{"formula": "Rb2FeSe2O6", "sg": "R-3m", "xc": "HSE06 hybrid DFT", "remark": "doubtful", "theoretical maximum gap around the Fermi energy [eV]": 3.808}
{"formula": "Ti4WRu3", "sg": "P4/mmm", "xc": "PET-MAD-S 1.6 (machine-learned potential)", "bulk elastic modulus [GPa]": 169}
{"formula": "TiNiSi", "sg": "P-62m", "case": "(10-10) surface, 10.5 Å film", "xc": "HISS", "density of states within about 0.2 eV of the Fermi energy [states/eV per atom]": 0.369}
{"formula": "Ag2Al", "sg": "P-62m", "case": "neutral silver on the aluminum site (site 2 of 2), 27-atom cell", "xc": "r2SCAN meta-GGA", "mean outward relaxation of the nearest neighbours around the defect [Å]": 0.031, "maximum host-atom displacement Δr_max [Å]": 0.074}
{"formula": "VMo4Ge3", "sg": "I4/mcm", "case": "(101) surface, 8.7 Å film", "xc": "r2SCAN meta-GGA", "workfunction [eV]": 4.35}
{"formula": "Ir3PtB8", "sg": "Fmm2", "xc": "r2SCAN meta-GGA", "ΔHf [eV/atom]": -0.03}
{"formula": "La5Ag2In", "sg": "I4/mcm", "case": "neutral lanthanum vacancy (14-fold site), 32-atom cell, from the pure elements", "xc": "DFT-LDA", "remark": "doubtful: it includes the strain energy of another functional's geometry", "formation enthalpy [eV]": 1.50}
{"formula": "LaIr2B2N", "sg": "I4/mmm", "case": "S substituting for N, 1 in 5", "xc": "r2SCAN meta-GGA", "remark": "doubtful", "ΔE_sub [eV]": 0.68}